## Fe, (110) film, about 11 Å thick, with Rh for the outermost Fe
DFT (PBEsol) results
remark: doubtful
net magnetic moment μ: 0.38 μB per atom

## Co (cobalt) (space group Fm-3m, cubic), (111)-oriented surface, 16.0 Å thin film
PW91 results
net magnetic moment μ: 1.63 μB per atom

## Au1 Pd1, (11-20) film, ≈7-Å-thick layer, film plane {110} in the underlying cubic frame, outermost Pd exchanged for Ni
DFT (PBEsol) results
net magnetic moment μ: 0.22 μB per atom

## Al1 Cu2 Ga2 In1 O8 (space group Pm, monoclinic)
HSE03 results
net magnetic moment μ: 0.14 μB per atom

## Cu6HfFeSb4 (space group I4mm)
WC results
net magnetic moment μ: 0.25 μB per atom

## NiFe (space group C2/m), (001) surface, 17.0 Å film
DFT (PBEsol) results
net magnetic moment μ: 1.65 μB per atom

## Hf1 O4 V1 (space group P21, monoclinic), (001)-oriented surface, 14.9 Å thin film
DFT-LDA results
net magnetic moment μ: 0.17 μB per atom

## CoTa2O6 (cobalt tantalate) (space group C2/m, monoclinic)
DFT (PBEsol) results
net magnetic moment μ: 0.33 μB per atom